First-principles data

DFT (PBEsol) predicts that the (100) surface of BaAg2GaSn [P4/nmm] (9.5 Å film) has a work function Φ of 3.5 eV.
HSE06 hybrid DFT predicts that a slab model of the (100) surface of CaRuCuSi2 (around 8 Å in thickness) has a DOS near EF (about ±0.2 eV) of 0.442 states/eV per atom.